Q: What does DFT-PBEsol give for C5 Si1 [P3m1] ((0001) plane strained biaxially by -1.5%)?
A: The min. optical phonon freq. at Γ (imag. as negative) is 279.1 cm⁻¹, the orientationally averaged electronic relative permittivity εr,∞ is 7.011, the long-wavelength index of refraction (isotropic average) is 2.648 and the refractive index difference ne − no is 0.005.

Task: estimate the MACE-MPA-0 (machine-learned potential) result for a two-dimensional crystal of Ga1 In1 S2 (in-plane εxx = εyy = +1%).
Answer: min. optical phonon freq. at Γ (imag. as negative) 58.32 cm⁻¹